Calculated properties

| formula | symmetry | case | method | DOS near EF (about ±0.2 eV) [states/eV per atom] |
|---|---|---|---|---|
| Mo2V | I4/mmm, tetragonal | (0 0 1) face, 9.2 Å thick | MVS | 1.597 |